With HSE, we obtain for the thallium magnesium bromide TlMgBr<sub>3</sub> (Cmcm) a calculated band gap E<sub>g</sub> of 4.15 eV.

With r²SCAN+rVV10, we obtain for InSiTe<sub>3</sub> (P6<sub>3</sub>/mcm) an E<sub>f</sub> of -0.27 eV atom⁻¹.

Calculations on CdAlSbTe (R3m) with HSE yield a calculated band gap E<sub>g</sub> of 1.70 eV.

Calculations on YAl<sub>2</sub> intermetallic (Cmmm) with r²SCAN yield a ρ of 3.80 g/cm^3, an energy relative to the most stable decomposition products of 188 meV per atom, a cohesive energy of 4.16 eV atom⁻¹ and an electronic density of states at the Fermi level N(E<sub>F</sub>) of 0.51 per eV per atom. Measurements on YAl2 (Fd-3m) find a density of 3.933 g/cm³ (X-ray density).

With r²SCAN, we obtain for KNO<sub>2</sub> (P2<sub>1</sub>/c) an E<sub>f</sub> of -0.98 eV atom⁻¹. In experiments on KNO2 (rhombic), the formation enthalpy is -88.39 kcal/mol (298 K).

With HSE, we obtain for CsLiSe (P4/nmm) a calculated band gap E<sub>g</sub> of 3.35 eV.

With r²SCAN, we obtain for forsterite (Mg2SiO4) (Pnma) an area-weighted mean surface energy from the Wulff construction of 1.41 J m⁻², a relative area of the most exposed facet family in the Wulff construction of 29 %, a particle flatness (Wulff model) of 1.24, a crystal elongation from the Wulff construction of 1 and a 5 nm particle formation energy of -2.959 eV atom⁻¹.

Calculations on InBF<sub>4</sub> (Pnma) with r²SCAN yield a total magnetic moment per atom of 0.00 μB/atom.

With HSE, we obtain for ZnN<sub>6</sub> (P2<sub>1</sub>/c) a calculated direct gap E<sub>g</sub>^dir of 5.29 eV.

With r²SCAN+rVV10, we obtain for the magnesium mercury sulfide Mg<sub>3</sub>HgS<sub>4</sub> (I-42m) a ρ of 3.60 g/cm^3, an energy relative to the most stable decomposition products of 56 meV per atom and a cohesive energy of 3.59 eV atom⁻¹.

Calculations on CuSrTeF (P4/nmm) with HSE yield a calculated band gap E<sub>g</sub> of 2.52 eV.

With r²SCAN+rVV10, we obtain for Hf3AuN (hafnium gold nitride) (Pm-3m) a compression modulus of 192 GPa.